Computed values

With r²SCAN, we obtain for K9Ba9Sb8Te (P1, no. 1) (middle pair) a shortest distance between the two Te atoms of 5.807 Å.
Calculations on Ga9Al6P3As10Te2 (P1, no. 1) (close pair) with r²SCAN (remark: doubtful: a label or description may not fit the structure that was computed) yield a shortest distance between the two Te atoms of 4.055 Å.